DFT results

yttrium orthoaluminate (space group R3) by MACE-MPA-0 (machine-learned potential) => elastic stiffness c44 47.44 GPa
Sr4BiNbO8 (space group C2/m) by SevenNet-l3i5 (machine-learned potential) => K0 86 GPa
AlB3N4 (space group Imm2), at 1.5 GPa by r2SCAN+D3(BJ) => calculated bandgap energy 3.44 eV
CoCu (space group P-3m1) by LDA (remark: doubtful: it includes the strain energy of another functional's geometry) => energy relative to the ordered P63/mmc structure -92.44 meV/atom
GaAl2As3 (space group Cc) by PET-OMAD-S (machine-learned potential) => minimum optical phonon frequency ω_min at the Γ point (imaginary modes negative) 59.89 1/cm
Hf2ZrNbN4 (space group Cmmm), -1.5% uniaxial strain along [001] by PBEsol => density of states N(E) averaged over approximately EF ± 0.2 eV 0.351 states/eV per atom, strain energy 2.953 meV/atom, uniaxial stress (tension positive) -5.648 GPa
In2YAlN4 (space group Pm) by PET-OMat-S (machine-learned potential) (remark: without LO-TO splitting) => highest optical phonon frequency at Γ 640 1/cm
In3GaO6 (space group R3) by PW91 => calculated bandgap energy 1.14 eV
TaNbP2 (space group Imm2), +1% biaxial strain in the (001) plane by PBE => strain energy 3.765 meV/atom, average in-plane stress (tensile positive) 3.707 GPa
Pd5InAs (space group P4/mmm), +2% biaxial strain in the (001) plane by SCAN => density of states N(E) averaged over approximately EF ± 0.2 eV 0.199 states/eV per atom
Li2Cr3TeO8 (space group R-3m), +1.5% biaxial strain in the (10-10) plane by PET-OMat-S (machine-learned potential) => strain energy 3.557 meV/atom, average in-plane stress (tensile positive) 3.341 GPa
orthorhombic barium titanate by PBEsol => structural energy difference relative to the P4mm form -0.99 meV/atom